Simulation summary

Formula	Symmetry	Method	Remark	Total magnetic moment per atom [Bohr magnetons per atom]
perovskite CoKF3	Pm-3m, #221	HSEsol	in its own antiferromagnetic order	0.00
B20 CoSi	P213, #198	revTPSS	-	0.00